Simulation summary

Crystal; Case; Method; Remark; out-of-plane IR intensity per cell [km/mol]
(101) surface of α-cristobalite SiO₂ with 4.9 Q³ silanols/nm²; band of the antisymmetric deformation of CH3 bonded to N (8 modes per cell) at the reacting site after the step O-SiMe3* + ZrCp(NMe2)3 → O-Zr(C5H5)(NMe2)2* + SiMe3(NMe2) (earlier: SiMe3(NMe2) binds at O-H and loses NMe2 as HNMe2), supercell cross-section 1.6 nm²; r2SCAN+rVV10; "not checked against measurements; the product may have lower forms"; 18